Calculated properties

[GGA-PBEsol] orthorhombic InSc2Mg in Pmmm, V_In^{0} center, calculated in a cell of 32 atoms: electronic density of states near the Fermi level (within about 0.4 eV) = 1.013 states/eV per atom
[SCAN] rhombohedral AlMg3Ba2 in R-3m: electronic density of states near the Fermi level (within about 0.4 eV) = 0.773 states/eV per atom
[DFT-LDA] CoCuAl4 in P3m1, neutral Cu-on-Al antisite (next to 6 Al, 3 Co and 3 Cu), 24-atom cell: electronic density of states near the Fermi level (within about 0.4 eV) = 0.523 states/eV per atom, spin polarisation near the Fermi level = -10.27 %, largest atomic spin magnetic moment = 0.558 μB
[r²SCAN] monoclinic SnIn2CaTe4 in P2/m, Pb_In center (site 2 of 2), 1-in-8 replacement: electronic density of states near the Fermi level (within about 0.4 eV) = 0.385 states/eV per atom